DFT results

AgAuS [C2/m] was studied in r²SCAN+rVV10, where its net magnetization equals 0.00 μB/atom.
Within HSE06+D3, orthorhombic NaYI₂F₂ [Pmma, orthorhombic] is found to have a net magnetization of 0.00 μB/atom.
Within r²SCAN, orthorhombic CsTlTiO₃ [Cmcm, orthorhombic] is found to have a net magnetization of 0.00 μB/atom.
cubic CaCoO₂ [Fd-3m, cubic] was studied in r²SCAN+U, where its net magnetization equals 0.75 μB/atom.
tetragonal TiVMn₂Ga [I4mm, tetragonal] was studied in r²SCAN (remark: the magnetic order is undecided), where its net magnetization equals 0.63 μB/atom.
Within PBE, tetragonal Ir₅Pt₄Pb [P4/mmm, tetragonal] is found to have a net magnetization of 0.00 μB/atom.
Ca2Eu2Sb2O [I4/mmm] was studied in r²SCAN+rVV10 (remark: the magnetic order is undecided), where its net magnetization equals 2.00 μB/atom.
Within r²SCAN, Y3Fe4S8 [C2] is found to have a net magnetization of 0.00 μB/atom.
rhombohedral TlFeO₂ [R32, rhombohedral] was studied in r²SCAN+U, where its net magnetization equals 0.00 μB/atom.
Within r²SCAN, Lu3CdN [Pm-3m] is found to have a net magnetization of 0.00 μB/atom.
CoPdF4 [P21/c] was studied in r²SCAN+U, where its net magnetization equals 0.00 μB/atom.
monoclinic Rb₂Mn₅O₈ [C2, monoclinic] was studied in r²SCAN (remark: the magnetic order is undecided), where its net magnetization equals 0.00 μB/atom.
Within PBE, orthorhombic ZrCoH₃ [Cmcm, orthorhombic] is found to have a net magnetization of 0.00 μB/atom.
Within PBE0, orthorhombic RbSiF₅ [Pnma, orthorhombic] is found to have a net magnetization of 0.00 μB/atom.
cubic MnFeRh₂ [Fm-3m, cubic] was studied in r²SCAN, where its net magnetization equals 2.27 μB/atom.
hexagonal Zr₅CuSi₃ [P6₃/mcm, hexagonal] was studied in r²SCAN, where its net magnetization equals 0.00 μB/atom.